Computed values

With HSE06-D3(BJ)//r2SCAN+rVV10 with a ωB97M-V cluster correction, we obtain for the reaction Ta-O-H* + ZnEt2 → Ta-O-ZnEt* + C2H6 (next cycle's ligand exchange; following O-H* + TaCl5 → O-TaCl4* + HCl and then O-TaCl4* + H2O → O-TaCl3(OH)* + HCl and then O-TaCl3(OH)* + H2O → O-TaCl2(OH)2* + HCl and then O-TaCl2(OH)2* + H2O → O-TaCl(OH)3* + HCl and then O-TaCl(OH)3* + H2O → O-Ta(OH)4* + HCl; the grafted Ta is bonded to one O and one OH of the surface) on hydroxylated α-cristobalite SiO₂(101) (single silanols, 4.9 OH/nm²) (1.63 nm² supercell) (remark: r2SCAN+rVV10 missed its lab check on barriers) an Ea (from the adsorbed state) of 0.38 eV, a TS energy relative to isolated reactants of -0.38 eV, a backward barrier from an intermediate of 1.48 eV and an overall barrier Eb (biggest climb from any state to a downstream state, up to and including desorption) of 0.38 eV.

Calculations on the reaction F* + H* → HF(g) (recombinative desorption) at facing atoms of two dimer rows (Ge-F and Ge-H) on Ge(001)-(2×1) with all other surface sites capped by H (2.56 nm² surface cell) with r2SCAN+rVV10 (remark: this method missed its lab check on barriers; a state with two lone dangling bonds may have a lower, spin-polarized form) yield an E_act of 2.20 eV, an activation energy of the reverse reaction starting from the adsorbed products of 0.38 eV and a max(Ej − Ei) over all states i and later states j of the reaction path, including the desorbed state of 2.20 eV.

With RPBE//r2SCAN+rVV10, we obtain for the reaction Si-H* + TaCl5 → Si-Cl* + TaHCl4 (ligand's swap with surface hydrogen) on dimerized silicon (100)-(2×1) with one Si–H bond per dimer atom (1.18 nm² supercell) (remark: not checked against measurements) an Ea (from the adsorbed state) of 1.01 eV, a TS energy relative to isolated reactants of 1.40 eV, an Ea,rev (from adsorbed products) of 0.45 eV and an overall barrier Eb (biggest climb from any state to a downstream state, up to and including desorption) of 1.40 eV.